Q: What does rev-vdW-DF2//r²SCAN+rVV10 give for HfCl4 adsorbed on a full inhibitor layer of aniline (bound by aniline + OH* → C6H6N* + H2O; 4.6 per nm²) on OH-terminated monoclinic HfO2(-111) (2.3 terminal and 2.3 bridging OH nm⁻²) (1.31 nm² supercell) (remark: not checked against measurements)?
A: The molecular adsorption energy (negative if bound) is -0.30 eV.

Q: What does transition-state theory on r²SCAN+rVV10 give for the reaction MoCl5 → MoCl4* + Cl* at a full inhibitor layer of phenol (bound by phenol → C6H5O* + ½ H2; 2.7 per nm²), less one molecule per cell, on clean (110) facet of W (lateral cell area 1.48 nm², under 10 Pa of gas) (remark: not checked against measurements; with estimated vibrations)?
A: The log10 of the prefactor of the reaction from the adsorbed state in s⁻¹ (400 °C) is 13.2 and the log10 of the rate constant of the reaction from the adsorbed state in s⁻¹ (400 °C) is 11.8.

Q: What does transition-state theory on optB88-vdW//r²SCAN+rVV10 give for the reaction Ru(tmm)(CO)3 → Ru(tmm)(CO)2* + CO (Ru(tmm)(CO)3 = tricarbonyl(trimethylenemethane)ruthenium) at a full inhibitor layer of ethanol (bound by EtOH + OH* → C2H5O* + H2O; 5.7 per nm²), less one molecule per cell, on wurtzite-type CoO(0001) surface with a bridging OH coverage of 5.7 nm⁻² (model of the native oxide of Co) (lateral cell area 1.40 nm², under 10 Pa of gas) (remark: not checked against measurements; from a constrained structure, not a true saddle; this method nearly closes the oxide's gap; with estimated vibrations)?
A: The log10 of the net rate per site in s⁻¹, ignoring competing reactions (150 °C) is -24.4, the log10 of the net rate per site in s⁻¹, ignoring competing reactions (250 °C) is -19.9 and the log10 of the net rate per site in s⁻¹, ignoring competing reactions (350 °C) is -16.8.

Q: What does rev-vdW-DF2//r²SCAN+rVV10 give for tricarbonyl(trimethylenemethane)ruthenium adsorbed on a full inhibitor layer of butanoic acid (bound by nPrCOOH → C4H7O2* + ½ H2; 6.1 per nm²), less one molecule per cell, on clean (111) facet of Cu (1.48 nm² supercell) (remark: not checked against measurements)?
A: The molecular adsorption energy (negative if bound) is -0.32 eV.

Task: estimate the transition-state theory on optB88-vdW//r²SCAN+rVV10 result for H2 adsorbed on a full inhibitor layer of butylphosphonic acid (bound by BuPO3H2 + OH* → PC4H10O3* + H2O; 3.4 per nm²) on amorphous MoO3 with 4.1 OH per nm² (a model of molybdenum's native oxide) (1.46 nm² cell) (remark: r2SCAN+rVV10 missed its lab check on layers' densities and losses; one patch of a glass that a learned potential made; the reference surface relaxed to a lower form).
Answer: Arrhenius activation energy of molecular desorption (250 °C) 0.01 eV, log10 of the rate constant of molecular desorption in s⁻¹ (150 °C) 12.5, log10 of the rate constant of molecular desorption in s⁻¹ (250 °C) 12.5, log10 of the rate constant of molecular desorption in s⁻¹ (350 °C) 12.5 and log10 of the rate constant of molecular desorption in s⁻¹ (450 °C) 12.5

Q: What does transition-state theory on rev-vdW-DF2//r²SCAN+rVV10 give for the reaction O-H* + Cu(hfac)2 → O-Cu(hfac)* + Hhfac (Cu(hfac)2 = bis(hexafluoroacetylacetonato)copper) on methylated amorphous SiO2 (a model of SiOCH), with 2.8 Si-CH3 and 1.4 OH per nm² (2.90 nm² cell, gas at 10 Pa) (remark: this method missed its lab check on sticking probabilities; one patch of a glass that a learned potential made; the slab may have a lower form)?
A: The Arrhenius activation energy of the reaction from the adsorbed state (250 °C) is 1.16 eV, the log10 of the rate constant of the reaction from the adsorbed state in s⁻¹ (250 °C) is 1.5 and the log10 of the reaction probability per collision (250 °C) is -8.8.

Task: estimate the transition-state theory on rev-vdW-DF2//r²SCAN+rVV10 result for the reaction [C6H13BO2]* + Ru(tmm)(CO)3 → [C6H13BO2]Ru(tmm)(CO)2* + CO (Ru(tmm)(CO)3 = tricarbonyl(trimethylenemethane)ruthenium) at a full inhibitor layer of pinacolborane (bound by HBpin → HBpin*; 2.2 per nm²), less one molecule per cell, on bare TiN(100) (1.78 nm² cell, gas at 10 Pa) (remark: not checked against measurements; from a constrained structure, not a true saddle; its electronic state is in doubt; the final products' energy is unknown; with estimated vibrations).
Answer: log10 of the net rate per site in s⁻¹, ignoring competing reactions (150 °C) -22.9, log10 of the net rate per site in s⁻¹, ignoring competing reactions (250 °C) -19.0 and log10 of the net rate per site in s⁻¹, ignoring competing reactions (350 °C) -16.3

Q: What does optB88-vdW//r²SCAN+rVV10 give for the reaction Hf(NMe2)4 → Hf(NMe2)3* + NMe2* (Hf(NMe2)4 = tetrakis(dimethylamido)hafnium) at a full inhibitor layer of 1,3-diisopropylimidazol-2-ylidene (bound by IiPr → C9H15N2* + ½ H2; 1.9 per nm²) on clean (0001) facet of Ru (1.57 nm² supercell) (remark: not checked against measurements; from a constrained structure, not a true saddle)?
A: The transition-state energy (relative to the separated reactants) is 4.21 eV, the activation barrier (from the adsorbed state) is 5.15 eV and the shift of the transition-state energy by the inhibitor (inhibited less uninhibited surface, each at its best site) is 6.77 eV.

Task: estimate the rev-vdW-DF2//r²SCAN+rVV10 result for the reaction [C6H6N]* + HfCl4 → Cl* + [C6H6N]HfCl3 at a full inhibitor layer of aniline (bound by aniline → C6H6N* + H*; 2.7 per nm²), less one molecule per cell, on bare amorphous Al2O3 (1.11 nm² cell) (remark: not checked against measurements; one patch of a glass that a learned potential made).
Answer: reaction energy (from the separated reactants to the separated products) 0.34 eV